ordered Si0.5Ge0.125Sn0.375 [Pmm2], at p = 0.5 GPa | PBEsol (remark: without LO-TO splitting) | ω_max(Γ) 430 1/cm
Sr2PdPtGe6 [Amm2] | r2SCAN (remark: without LO-TO splitting) | ω_max(Γ) 235 1/cm
TaCoCu4 [F-43m], lattice parameters set to TaIrCu4 values | r2SCAN (remark: without LO-TO splitting) | ω_max(Γ) 395 1/cm
Pb3SnS4 [C2/m], biaxial ε_∥ = +1.5%, (001) plane | SevenNet-l3i5 (machine-learned potential) (remark: without LO-TO splitting) | ω_max(Γ) 230 1/cm